When atomic S on the Al-terminated NiAl(100) surface (1.5 S atoms/nm², most stable site) is calculated with r2SCAN+rVV10 on rescaled rev-vdW-DF2 geometries (remark: the same calculation in rev-vdW-DF2 missed its lab check on pure metals; the clean slab may be magnetic), the formation energy of adsorbed S from H2S(g) with H2(g) as by-product (negative means exothermic) is -2.41 eV. We ran r2SCAN+rVV10 on rescaled rev-vdW-DF2 geometries on atomic B on the Mo/Si-terminated tetragonal MoSi2(110) surface (boron coverage of 1.9 nm⁻², most stable position) (remark: the same calculation in rev-vdW-DF2 missed its lab check on pure metals) and found that its boron adsorption energy ΔE_ads referenced to BH3(g) − 3/2 H2(g) (negative values are exothermic) is -0.28 eV. We ran RPBE on rescaled rev-vdW-DF2 geometries on the surface-bound N atom on a slab of NiSi(010) with Ni and Si in the top layer (with b < a < c, N loading of 1.7 atoms/nm², in its most stable site) (remark: the same calculation in rev-vdW-DF2 missed its lab check on pure metals) and found that its nitrogen adsorption energy ΔE_ads referenced to NH3(g) − 3/2 H2(g) (negative values are exothermic) is 0.21 eV. We ran rev-vdW-DF2 on atomic B on the Si-terminated C49-TiSi2(021) surface (axes a < c < b, 1.2 B atoms/nm², most stable site) (remark: this method missed its lab check on pure metals; the real surface would probably be partly covered by its own adatoms) and found that its boron adsorption energy ΔE_ads referenced to BH3(g) − 3/2 H2(g) (negative values are exothermic) is -0.78 eV. When one N2 molecule on free-standing monolayer h-BN with a divacancy is calculated with r2SCAN+rVV10 (remark: r2SCAN+rVV10 missed its lab check on the few such cases measured; the molecule can also react with the sheet), the E_ads (physisorption, negative = bound) is -0.118 eV. We ran r2SCAN+rVV10 on the reaction GaCH3(g) → GaCH3* (adsorption of a growth species) on clean InP(111)A-2×2 (1.80 nm² cell) (remark: not checked against measurements) and found that its adsorbate binding energy E_b (negative if bound) is -2.30 eV. When an adatom of hydrogen on the (100)-oriented molybdenum surface (hydrogen coverage of 1.3 nm⁻², most stable position) is calculated with RPBE on rescaled rev-vdW-DF2 geometries (remark: the same calculation in rev-vdW-DF2 missed its lab check on pure metals), the hydrogen adsorption energy E_ads referenced to gas-phase 1/2 H2 (negative values are exothermic) is -0.63 eV. When atomic Cl at the stepped Ru(10-15) surface (chlorine coverage of 1.0 nm⁻², most stable position) is calculated with r2SCAN+rVV10 on rescaled rev-vdW-DF2 geometries (remark: the same calculation in rev-vdW-DF2 missed its lab check on pure metals), the Cl adsorption energy, reference gaseous HCl minus one-half H2, negative = exothermic is -2.16 eV. When one Ne atom on free-standing monolayer 1H-MoS2 with two neighbouring S vacancies in the upper face is calculated with r2SCAN+rVV10 (remark: r2SCAN+rVV10 missed its lab check on the few such cases measured), the E_ads in the upper-side physisorption well (negative = bound) is -0.083 eV. When an adatom of hydrogen on the (0001)-oriented titanium surface (hydrogen coverage of 1.9 nm⁻², most stable position) is calculated with r2SCAN+rVV10 on rescaled rev-vdW-DF2 geometries (remark: the same calculation in rev-vdW-DF2 missed its lab check on pure metals; magnetic, but relaxed without spin), the hydrogen adsorption energy E_ads referenced to gas-phase 1/2 H2 (negative values are exothermic) is -1.26 eV. We ran rev-vdW-DF2 on an adatom of nitrogen on the (100)-oriented tungsten surface (nitrogen coverage of 1.2 nm⁻², most stable position) (remark: this method missed its lab check on pure metals) and found that its nitrogen adsorption energy ΔE_ads referenced to NH3(g) − 3/2 H2(g) (negative values are exothermic) is -1.38 eV. When one HF molecule on free-standing monolayer 1H-MoS2 with a vacancy of one Mo and three of its S neighbours (cut from the upper face) is calculated with RPBE-D3(0) on r2SCAN+rVV10 geometries (remark: r2SCAN+rVV10 missed its lab check on the few such cases measured; the defect has reconstructed, with an atom moved to another site; the molecule can also react with the sheet), the E_ads in the upper-side physisorption well (negative = bound) is -0.146 eV. We ran rev-vdW-DF2//r2SCAN+rVV10 on the reaction GaH(g) → GaH* (adsorption of a growth species) on clean InN(000-1) surface with indium adatoms in a (2×2) arrangement (surface supercell of 1.30 nm²) (remark: not checked against measurements; a bond of the slab itself opens) and found that its adsorbate binding energy E_b (negative if bound) is -3.67 eV. When the reaction As4(g) → As4* (adsorption of a growth species) on clean InAs(110) surface (surface supercell of 1.57 nm²) is calculated with ωB97M-V//r2SCAN+rVV10 (remark: not checked against measurements), the adsorbate binding energy E_b (negative if bound) is -0.73 eV. We ran BEEF-vdW on rescaled rev-vdW-DF2 geometries on atomic S on the FM Co(0001) surface (sulfur coverage of 2.1 nm⁻², most stable position) (remark: the same calculation in rev-vdW-DF2 missed its lab check on pure metals) and found that its formation energy of adsorbed S from H2S(g) with H2(g) as by-product (negative means exothermic) is -1.82 eV. When the reaction InCH3(g) → InCH3* (adsorption of a growth species) on clean AlN(000-1) surface with aluminum adatoms in a (2×2) arrangement (surface supercell of 1.00 nm²) is calculated with HSE06-D3(BJ)//r2SCAN+rVV10 (remark: not checked against measurements; the molecule splits as it adsorbs), the adsorbate binding energy E_b (negative if bound) is -4.05 eV. When one He atom on free-standing graphene with a 16-atom hole (four rings, fused as in pyrene) whose 10 rim atoms are replaced by O is calculated with r2SCAN+rVV10 (remark: r2SCAN+rVV10 missed its lab check on the few such cases measured), the E_ads (physisorption, negative = bound) is -0.009 eV. We ran rev-vdW-DF2 on r2SCAN+rVV10 geometries on one H2 molecule on free-standing graphene with a divacancy rebuilt as three pentagons and three heptagons (remark: r2SCAN+rVV10 missed its lab check on the few such cases measured; the molecule can also react with the sheet) and found that its E_ads (physisorption, negative = bound) is -0.055 eV. We ran BEEF-vdW on rescaled rev-vdW-DF2 geometries on atomic S on the Ni-terminated δ-Ni2Si(100) surface (axes b < a < c, 1.9 S atoms/nm², most stable site) (remark: the same calculation in rev-vdW-DF2 missed its lab check on pure metals; the clean slab may be magnetic) and found that its formation energy of adsorbed S from H2S(g) with H2(g) as by-product (negative means exothermic) is -1.36 eV. We ran RPBE on rescaled rev-vdW-DF2 geometries on an adatom of boron on the (110)-oriented rhodium surface (boron coverage of 1.6 nm⁻², most stable position) (remark: the same calculation in rev-vdW-DF2 missed its lab check on pure metals) and found that its boron adsorption energy ΔE_ads referenced to BH3(g) − 3/2 H2(g) (negative values are exothermic) is -1.55 eV. We ran RPBE-D3(0) on r2SCAN+rVV10 geometries on one Ar atom on freestanding graphene with a di-vacancy (remark: r2SCAN+rVV10 missed its lab check on the few such cases measured) and found that its E_ads (physisorption, negative = bound) is -0.080 eV. When an adsorbed Cl atom on ScSi(010) with Sc termination (axis convention c < a < b, Γ_Cl = 1.7 nm⁻², preferred site) is calculated with rev-vdW-DF2 (remark: this method missed its lab check on pure metals), the Cl adsorption energy, reference gaseous HCl minus one-half H2, negative = exothermic is -2.47 eV.